SiH3(NiPr2) adsorbed on Si(110)-(1×1)-H with monolayer H termination of the top Si atoms, molecular adsorbate, areal density 0.80 nm⁻²
functional: r²SCAN+rVV10
E_def,surf: 0.00 eV
deformation energy of the adsorbate: 0.01 eV
interaction energy of the strained adsorbate and surface in the distortion/interaction analysis: -0.44 eV
nonlocal vdW term of the adsorption energy: -0.33 eV